Calculated properties

Formula & Case & Method & Remark & E_a from the adsorbed reactant [eV] \\
\hline
reaction Al(Me-amd)(CH3)2* → Al(CH3)2* + Me-amd* on Ru(0001) & Me-amd: N,N'-dimethylacetamidinate & rev-vdW-DF2 & this method missed its lab check; a bond is so stretched that an adsorbate may be little more than its pieces & 0.40 \\